Computed values

According to transition-state theory on HSE06-D3(BJ)//r²SCAN+rVV10, (cyclopentadienyl)tris(dimethylamido)hafnium adsorbed on a full inhibitor layer of methanesulfonic acid (bound by MeSO3H + OH* → CH3SO3* + H2O; 3.4 per nm²), less one molecule per cell, on amorphous SiO2 with 4.1 OH per nm² (1.45 nm² cell) (remark: not checked against measurements; one patch of a glass that a learned potential made; the slab has a lower form; with estimated vibrations) has a Arrhenius activation energy of molecular desorption (250 °C) of 0.76 eV, a log10 of the rate constant of molecular desorption in s⁻¹ (150 °C) of 10.1, a log10 of the rate constant of molecular desorption in s⁻¹ (250 °C) of 11.8 and a log10 of the rate constant of molecular desorption in s⁻¹ (350 °C) of 13.0.
At the r²SCAN on an unrelaxed geometry taken from a crystal level, gaseous Co(C5Me5)2 (from the crystal with space group Cmce, 2 formula units per primitive cell) shows an energy of the S = 3/2 state relative to the S = 1/2 state of 122 kJ/mol and an energy of the S = 5/2 state relative to the S = 1/2 state of 513 kJ/mol.
At the r²SCAN ΔSCF on r²SCAN+rVV10 geometries level, a surface Ru atom (bonded to 9 Ru, and to Cl of the adsorbate; 1.2 Å below the adsorbate-free surface's top heavy atom; one of 5 alike) beside reacted TiCl4 (split into Cl3Ti (on O and Ru) and Cl (on Ru)) on Ru(0001)-(2×2) with 0.25 ML of O in hcp sites (surface coverage 0.99 nm⁻²) (remark: its lab check passed, but had no case like this; other products may be lower) shows a core-level Ru 3d5/2 binding energy (from the Fermi level, calibrated to one measured line) of 279.72 eV, a core-level Ru 3d5/2 binding-energy shift (relative to the substrate's own line) of -0.27 eV, an initial-state part of the Ru 3d5/2 shift (relative to the substrate's own line) of -0.25 eV and a final-state (screening) part of the Ru 3d5/2 shift (relative to the substrate's own line) of -0.02 eV.
According to scalar-relativistic PBE0, an isolated neutral Ne–Y atom pair (pair energy minus the sum of the isolated-atom energies, lowest state found) (remark: not checked against measurements) has an interaction energy (3 Å apart) of 0.094 eV and an interaction energy (3.25 Å apart) of 0.049 eV.
At the RPBE level, titanium migration along a Σ5 [001](310) symmetric tilt grain boundary of bcc-Mo (remark: the same calculation in r2SCAN missed its lab check) shows an activation energy including any defect formation (along [001]) of 2.78 eV, an activation energy including any defect formation (along [1-30]) of 3.20 eV, an activation energy in the easiest direction minus the bulk's of -1.31 eV and an activation energy in the easiest direction minus the bulk's, plus the segregation energy of -1.25 eV.
At the r²SCAN+rVV10 level, wz-Zn0.67Mg0.33O with Ge and compensating vacancies on 2.08% and 2.08% of the cation lattice sites, respectively (zero stress, single Zn30Mg16GeO48 SQS, monodomain state) (remark: not checked against measurements) shows an elastic constant C11 of 196 GPa, an elastic constant C12 of 117 GPa, an elastic constant C13 of 100 GPa, an elastic constant C33 of 171 GPa and an elastic constant C44 of 41 GPa.
According to r²SCAN, a Si dangling bond (backed by three Si) near the interface of SiO2 on Si0.75Ge0.25(001) strained to Si (0.8 Å into the Si0.75Ge0.25 from interface 2, total charge 0, reaction: Si• + HCl → Si-Cl + H) (remark: one path at one site in one model; the released atom ends up bonded, not free; not checked against measurements) has a forward barrier of 0.36 eV, a reverse barrier of 1.20 eV and a reaction energy (final less initial state) of -0.83 eV.
According to PBEsol, wurtzite GaN with Si on 18.8% of the cation sites and compensating vacancies on 6.25% of the cation sites (stress-free, one quasi-random Ga36Si9N48 cell) (remark: not checked against measurements) has a lattice constant a of 3.134 Å and a lattice constant c of 5.114 Å.